Calculated properties

* amorphous In-Ga-Zn oxide (In:Ga:Zn = 1:4:1), Ga atom (bonded to 4 O at 1.81 to 1.90 Å) (the higher in coupling of 2 such), defect-free, quenched sample 5: LAK on r2SCAN geometries (remark: such values missed their lab check; a learned potential made the glass) quadrupole coupling C_Q of ⁷¹Ga 17.2 MHz
* Ga₂O₃ (amorphous), Ga atom (bonded to 5 O at 1.88 to 2.00 Å) (the higher in coupling of 2 such), non-defective cell, melt-quench realization 5: r2SCAN with semicore states (remark: such values missed their lab check; a learned potential made the glass; the sign means little, as η is near 1) quadrupole coupling C_Q of ⁷¹Ga 22.2 MHz
* non-crystalline Ga-Zn oxide of metal composition Ga:Zn = 5:1, Ga atom (with a share of the trapped electrons; neighbours O at 1.89, 1.90 and 1.93 Å; nearest metal Ga at 2.63 Å; 1.65 Å from the defect) at an O vacancy (charge 0; the missing O was bonded to 3 Ga; nearest metals Ga at 1.6 Å, Ga at 1.7 Å, Ga at 2.3 Å, Ga at 3.2 Å and Ga at 3.3 Å): r2SCAN meta-GGA (remark: such values missed their lab check; a learned potential made the glass; includes a lasting rearrangement of the glass) quadrupole coupling C_Q of ⁷¹Ga -18.8 MHz, field-gradient asymmetry η 0.45
* amorphous In-Ga oxide (In:Ga = 1:2), Ga atom (bonded to 6 O at 1.91 to 2.29 Å), defect-free, quenched sample 3: r2SCAN with semicore states (remark: such values missed their lab check; a learned potential made the glass) quadrupole coupling C_Q of ⁷¹Ga -8.9 MHz
* amorphous In-Ga oxide (In:Ga = 1:5), Ga atom (bonded to 4 O; 3.96 Å from the defect) at interstitial H (charge -1; as H on metal; nearest metals Ga at 1.6 Å, In at 2.0 Å, In at 3.3 Å, Ga at 3.4 Å and Ga at 3.5 Å): LAK on r2SCAN geometries (remark: such values missed their lab check; a learned potential made the glass; usually not the lowest form at this charge) quadrupole coupling C_Q of ⁷¹Ga 28.0 MHz
* amorphous phase of In-Ga-Zn-O with 2:3:1 cation stoichiometry, Ga atom (with a share of the trapped electrons; neighbours O at 1.87, 1.87 and 1.89 Å; nearest metal Ga at 2.64 Å; 1.59 Å from the defect) at an O vacancy (charge 0; the missing O was bonded to 1 In and 2 Ga; nearest metals Ga at 1.6 Å, Ga at 1.6 Å, In at 2.3 Å, Ga at 3.5 Å and Ga at 3.8 Å): r2SCAN meta-GGA (remark: such values missed their lab check; a learned potential made the glass) quadrupole coupling C_Q of ⁷¹Ga -6.5 MHz, field-gradient asymmetry η 0.44
* amorphous Ga-Zn oxide (Ga:Zn = 1:1), Ga atom (bonded to 4 O; 3.34 Å from the defect) at an O vacancy (charge +2; the missing O was bonded to 2 Ga and 1 Zn; nearest metals Ga at 2.7 Å, Ga at 3.2 Å, Ga at 3.3 Å, Zn at 3.4 Å and Ga at 3.5 Å): LAK on r2SCAN geometries (remark: such values missed their lab check; a learned potential made the glass; includes a lasting rearrangement of the glass) quadrupole coupling C_Q of ⁷¹Ga 25.4 MHz
* amorphous In-Ga-Zn oxide (In:Ga:Zn = 3:2:1), Ga atom (bonded to 5 O; 2.57 Å from the defect) at an O vacancy (charge 0; the missing O was bonded to 1 In, 1 Ga and 2 Zn; nearest metals In at 1.7 Å, Zn at 1.9 Å, Zn at 2.2 Å, Ga at 2.6 Å and In at 3.6 Å): HSE06 on r2SCAN geometries (remark: such values missed their lab check; a learned potential made the glass; includes a lasting rearrangement of the glass) quadrupole coupling C_Q of ⁷¹Ga -16.5 MHz
* non-crystalline Ga-Zn oxide of metal composition Ga:Zn = 2:1, Ga atom (neighbours O at 1.82, 1.85, 1.90 and 1.91 Å; nearest metal Ga at 3.02 Å; 2.16 Å from the defect) at an O vacancy (charge +2; the missing O was bonded to 2 Ga and 2 Zn; nearest metals Ga at 2.2 Å, Zn at 2.4 Å, Ga at 2.4 Å, Zn at 2.7 Å and Zn at 2.8 Å): r2SCAN meta-GGA (remark: such values missed their lab check; a learned potential made the glass) quadrupole coupling C_Q of ⁷¹Ga 28.1 MHz, field-gradient asymmetry η 0.44
* amorphous phase of In-Ga-Zn-O with 1:2:1 cation stoichiometry, Ga atom (bonded to 4 O; 3.91 Å from the defect) at an O vacancy (charge +2; the missing O was bonded to 1 In, 1 Ga and 1 Zn; nearest metals In at 2.1 Å, Zn at 2.3 Å, Ga at 2.6 Å, Ga at 3.7 Å and Ga at 3.9 Å): LAK on r2SCAN geometries (remark: such values missed their lab check; a learned potential made the glass) quadrupole coupling C_Q of ⁷¹Ga -13.4 MHz
* non-crystalline In-Ga oxide of metal composition In:Ga = 2:1, Ga atom (bonded to 4 O; 3.29 Å from the defect) at an O vacancy holding two H (charge 0; as two H on metals; the missing O was bonded to 1 In and 2 Ga; nearest metals Ga at 2.0 Å, Ga at 2.1 Å, In at 2.4 Å, In at 2.9 Å and Ga at 3.6 Å): HSE06 on r2SCAN geometries (remark: such values missed their lab check; a learned potential made the glass) quadrupole coupling C_Q of ⁷¹Ga 15.3 MHz